Computed values

crystal, space group, case, theory, remark, result, expt.
W2MoS4Se2, "Cm, #8", -, MACE-MPA-0+D3(BJ) (machine-learned potential), -, shear modulus (VRH average) 48.07 GPa; Hill Young's modulus E_H 118.0 GPa; Poisson's ratio (Voigt–Reuss–Hill average) 0.228, -
(001)-oriented Ni3Zn2Sn2 surface, "C2/m, #12", 14.1 Å thick film, DFT (PBEsol), -, nearest-neighbor distance averaged over all atoms 2.449 Å; distance between the top and bottom atomic planes of the slab 12.49 Å; shortest interatomic distance 2.339 Å, -
(10-10)-oriented WZ indium phosphide surface, -, 14.4 Å thick film, DFT (PBE), doubtful: it includes the strain energy of another functional's geometry, γ_surf 0.5 J m⁻², "InP (F-43m): surface energy 0.86 J/m² (single crystal, (110) face, indentation bend fracture)"
SnSiO4, "P2_1, #4", "neutral antisite Sn on the Si sublattice, 24-atom simulation cell", DFT (PBE), -, mean outward NN displacement Δr around the defect 0.316 Å; maximum host-atom displacement 0.358 Å, -
(10-10)-oriented Sc2AlN3 surface, "P-3m1, #164", 8.1 Å thick film, PW91, doubtful: it includes the strain energy of another functional's geometry, γ_surf 2.9 J m⁻², -
MgZnO2, "P4/mmm, #123", -, TPSS, doubtful: it includes the strain energy of another functional's geometry, MgO–ZnO mixing energy (Fm-3m endmembers as reference) -6.598 meV atom⁻¹, -
(110)-oriented chalcopyrite Ga2PAs surface, -, 17.7 Å thick film, PET-OMat-S (machine-learned potential), -, γ_surf 0.6 J m⁻², -
nickel cobalt sulfide, "I4_1/amd, #141", "Pd incorporated on the Co sublattice, 1-in-8 replacement", PET-OMat-S (machine-learned potential), -, substitution energy 0.6 eV, -
(11-20)-oriented Mg3ZnO4 surface, "R-3m, #166", 6.0 Å thick film, HSEsol, -, calculated bandgap energy 3.0 eV, -
Bi2Sb2STe5, "Pm, #6", "two-dimensional (2D) nanosheet, 2L", DFT-LDA, doubtful, ionisation energy 5.4 eV, -
Ge3Si7, "Cm, #8", "Ga incorporated on the Ge sublattice (site 1 of 3), 1-in-9 replacement", DFT (PBEsol), -, unit-cell parameter a 6.749 Å; b-axis lattice constant 3.894 Å; c-axis length 16.09 Å; mean dopant-site bond length (CN = 4) 2.409 Å; volumetric strain based on volume per atom 0.151 %, -
cuprous oxide, "Pn-3m, #224", -, DFT (PBEsol), -, ΔH_f -0.4 eV atom⁻¹, formation enthalpy -0.584 eV/atom (298 K)